Task: estimate the LDA result for InGa$_2$BAs$_3$P [Cm] (remark: doubtful: it includes the strain energy of another functional's geometry).
Answer: ΔH$_{mix}$ relative to InGa$_2$BAs$_4$ (Cm) and InGa$_2$BP$_4$ (Cm) 9.450 meV atom⁻¹

Q: What does LDA give for InGa$_2$BAsP$_3$ [Cm] (remark: doubtful: it includes the strain energy of another functional's geometry)?
A: The ΔH$_{mix}$ relative to InGa$_2$BAs$_4$ (Cm) and InGa$_2$BP$_4$ (Cm) is 32.17 meV atom⁻¹.